Cu1 Sb1 Sr1 (space group F-43m)
functional: PBE
cell volume per atom: 26.4 Å^3/atom